rev-vdW-DF2 run on tantalum niobium tungsten phosphide Ta₄NbWP₆ (space group Imm2), neutral P-site vacancy (VP) (next to 2 Nb, 3 Ta and 1 W), 36-atom supercell finished: density of states within about 0.4 eV of the Fermi level = 0.342 states/eV per atom